Compound & Space group & Case & Functional & Remark & Result \\
\hline
AlAu$_{2}$Zr & No. 225 & - & MS-PBEl & - & DOS within ~0.2 eV of E$_{F}$ 0.322 states/eV per atom; mean carrier speed at the Fermi energy 7.458 10⁵ m/s \\
Pd$_{2}$InTlF$_{6}$ & No. 225 & - & SevenNet-0 (machine-learned potential) & - & polycrystalline shear wave velocity 1.207 km s⁻¹; Debye temperature from elastic constants 161.4 K \\
Mo$_{8}$W & No. 139 & - & vdW-DF-cx & - & DOS within ~0.2 eV of E$_{F}$ 0.618 states/eV per atom \\
MgCdZn2Te4 & Amm2 & - & DFT (PBEsol) & - & compression modulus 44 GPa \\
Cd$_{2}$ZnAl$_{3}$La$_{6}$ & No. 65 & - & HSE06 hybrid DFT & - & polycrystalline longitudinal sound velocity 3.844 km s⁻¹; polycrystalline shear wave velocity 2.205 km s⁻¹; Debye temperature from elastic constants 238.5 K \\
scandium disilicide (ScSi$_{2}$) & No. 191 & - & DFT (PBEsol) & - & basal-plane ρλ 7.160 10⁻¹⁶ Ω m²; ρ$_{0λ}$ along c 11.25 10⁻¹⁶ Ω m² \\
LiNaMoO4 & I-4 & - & DFT-LDA & - & calculated minimum direct band gap 4.521 eV \\
Sn$_{2}$Al$_{2}$Se$_{3}$S & No. 42 & - & HISS & - & DOS within ~0.2 eV of E$_{F}$ 0.224 states/eV per atom \\
Ni$_{8}$V$_{3}$Nb & No. 71 & biaxial ε$_{∥}$ = +1%, (001) plane & DFT (PBEsol) & - & softest optical mode frequency at q = 0 (negative if unstable) -78.41 cm⁻¹ \\
NbVC$_{2}$ & No. 187 & - & r2SCAN meta-GGA & - & average volume per atom 11.9 Å³ per atom \\
Mo$_{4}$WTa & No. 65 & - & PET-OMat-S (machine-learned potential) & - & formation energy per atom -0.09 eV atom⁻¹ \\
RbCrS2 & R3m & -2% biaxial strain in the (10-10) plane & rVV10+U & - & largest atomic spin magnetic moment 3.179 Bohr magnetons \\
B$_{4}$P$_{3}$N & No. 44 & biaxial ε$_{∥}$ = +3%, (010) plane & GW (G0W0 from HSE06) & - & calculated minimum direct band gap 1.504 eV \\
CaCu2Si2N & Fmmm & - & r2SCAN meta-GGA & - & average volume per atom 14.7 Å³ per atom \\
Ga$_{3}$RhY$_{2}$ & No. 8 & - & WC & doubtful: it includes the strain energy of another functional's geometry & formation energy per atom -0.80 eV atom⁻¹ \\
GaCuPd$_{4}$As & No. 123 & - & DFT (PBEsol) & - & softest optical mode frequency at q = 0 (negative if unstable) 92.72 cm⁻¹; phonon contribution to the basal-plane electrical resistivity at 300 K 19.00 μΩ·cm; ρ$_{ph}$(300 K) along c 13.22 μΩ·cm; EPC constant λ 0.436; mean free path of electrons at 300 K 9.502 nm \\